DFT results

At the r2SCAN level, Ca₄Sn₂Se₅S (C2, monoclinic) shows a ρ_calc of 4.339 g cm⁻³, an average nearest-neighbour interatomic distance of 2.927 angstrom, a cell length a of 7.270 angstrom, a lattice parameter b of 12.67 angstrom, a c lattice constant of 7.269 angstrom and a lattice angle β of the conventional cell of 109.5 deg.